Simulation summary

Li4YP2 (No. 166)
functional: r2SCAN
product of λ and the phonons' mean square energy: 292.4 meV²
logarithmic mean energy of the phonons that couple in r2SCAN, with any correction for spin-orbit coupling: 26.3 meV